Simulation summary

With r2SCAN, we obtain for trigonal Cu2SnP2(11-20) in P-3m1, No. 164 (5.7-Å-thick slab) a theoretical band gap of 0.00 eV.